Task: estimate the r2SCAN+U result for Ba2BiFeO6 (barium bismuth iron oxide) (space group #225) (T/K = 300).
Answer: wavenumber below which vibrational modes carry 50% of the heat current 76 cm-1 and wavenumber below which vibrational modes carry 90% of the heat current 268 cm-1

Task: estimate the DFT (r2SCAN) result for Mg2MnCr3S8 (magnesium manganese chromium sulfide) (space group #166) (T/K = 300).
Answer: wavenumber below which vibrational modes carry 50% of the heat current 54 cm-1 and wavenumber below which vibrational modes carry 90% of the heat current 163 cm-1

Task: estimate the r2SCAN+rVV10 result for Bi2Te2S (space group #11) (T/K = 300).
Answer: wavenumber below which vibrational modes carry 50% of the heat current 37 cm-1 and wavenumber below which vibrational modes carry 90% of the heat current 98 cm-1

Q: What does r2SCAN+U give for SrCo2O4 (strontium cobalt oxide) (space group #11) (T/K = 300)?
A: The wavenumber below which vibrational modes carry 50% of the heat current is 95 cm-1 and the wavenumber below which vibrational modes carry 90% of the heat current is 295 cm-1.

Q: What does DFT (r2SCAN) give for Ta5N6 (tantalum nitride) (space group #193) (T/K = 300)?
A: The wavenumber below which vibrational modes carry 50% of the heat current is 116 cm-1 and the wavenumber below which vibrational modes carry 90% of the heat current is 178 cm-1.

Q: What does DFT (r2SCAN) give for Cu2Cr3TiS8 (copper chromium titanium sulfide) (space group #166) (T/K = 600)?
A: The wavenumber below which vibrational modes carry 50% of the heat current is 42 cm-1 and the wavenumber below which vibrational modes carry 90% of the heat current is 113 cm-1.

Q: What does DFT (r2SCAN) give for Sn3Ge (tin germanide) (space group #115) (T/K = 600)?
A: The wavenumber below which vibrational modes carry 50% of the heat current is 34 cm-1 and the wavenumber below which vibrational modes carry 90% of the heat current is 80 cm-1.

Task: estimate the r2SCAN+U result for Mg2MnHfO6 (magnesium manganese hafnium oxide) (space group #146) (T/K = 600).
Answer: wavenumber below which vibrational modes carry 50% of the heat current 69 cm-1 and wavenumber below which vibrational modes carry 90% of the heat current 227 cm-1

Q: What does r2SCAN+rVV10 give for CdBe4Te5 (space group I-4m2) (at 600 K)?
A: The wavenumber below which vibrational modes carry 50% of the heat current is 67 cm-1 and the wavenumber below which vibrational modes carry 90% of the heat current is 115 cm-1.

Q: What does DFT (r2SCAN) give for LiGdP4O12 (space group C2/c) (at 600 K)?
A: The wavenumber below which vibrational modes carry 50% of the heat current is 56 cm-1 and the wavenumber below which vibrational modes carry 90% of the heat current is 523 cm-1.

Task: estimate the r2SCAN+rVV10 result for CdZn4Te5 (cadmium zinc telluride) (space group #156) (T/K = 300).
Answer: wavenumber below which vibrational modes carry 50% of the heat current 32 cm-1 and wavenumber below which vibrational modes carry 90% of the heat current 79 cm-1

Task: estimate the r2SCAN+U result for Mn5O8 (space group C2/m) (at 300 K).
Answer: wavenumber below which vibrational modes carry 50% of the heat current 86 cm-1 and wavenumber below which vibrational modes carry 90% of the heat current 230 cm-1

Task: estimate the r2SCAN+rVV10 result for BaCaMgSb2 (barium calcium magnesium antimonide) (space group #36) (T/K = 300).
Answer: wavenumber below which vibrational modes carry 50% of the heat current 42 cm-1 and wavenumber below which vibrational modes carry 90% of the heat current 94 cm-1

Task: estimate the r2SCAN+U result for Ba4Mn3ZrO12 (barium manganese zirconium oxide) (space group #166) (T/K = 600).
Answer: wavenumber below which vibrational modes carry 50% of the heat current 63 cm-1 and wavenumber below which vibrational modes carry 90% of the heat current 294 cm-1

Q: What does DFT (r2SCAN) give for half-Heusler TiCoSb (space group F-43m) (at 600 K)?
A: The wavenumber below which vibrational modes carry 50% of the heat current is 86 cm-1 and the wavenumber below which vibrational modes carry 90% of the heat current is 166 cm-1.

Q: What does DFT (r2SCAN) give for KCaBe2(BO3)2F (space group #163) (T/K = 600)?
A: The wavenumber below which vibrational modes carry 50% of the heat current is 104 cm-1 and the wavenumber below which vibrational modes carry 90% of the heat current is 626 cm-1.